DFT results

When thermal ALD of PtSi on Si-terminated PtSi(011) (axes b < a < c) from Pt(MeCp)(CH3)3, then SiH4, then H2 (doses: 10 Pa for 2 s then 100 Pa for 10 s then 100 Pa for 10 s, with 5 s purges) is calculated with a mean-field microkinetic model on r2SCAN+rVV10//rev-vdW-DF2 (worse than guessing on published processes) (remark: this model missed its lab check; growth from the precursor alone may be false; the model has no sink for the precursor's carbon, so any that stays limits growth; saturation is unsure, as dense layers rebuild the surface; no growth of PtSi, with solid SiC favoured; that may be false, as this functional puts deposition too far uphill), the net Pt growth per cycle (100 °C) is 0.00 atoms/nm², the net Si growth per cycle (100 °C) is 0.00 atoms/nm², the net Pt growth per cycle (200 °C) is 0.00 atoms/nm², the net Si growth per cycle (200 °C) is 0.00 atoms/nm², the net Pt growth per cycle (300 °C) is 0.00 atoms/nm² and the net Si growth per cycle (300 °C) is 0.00 atoms/nm².